r²SCAN gives La$_{3}$AgSiS$_{7}$ (space group P6$_{3}$) an electron effective mass of 1.03 m0.